DFT results

Task: estimate the r²SCAN+rVV10 result for In₅SnSb₃Te (No. 1).
Answer: minimum site-exchange energy of two unlike atoms 0.07 eV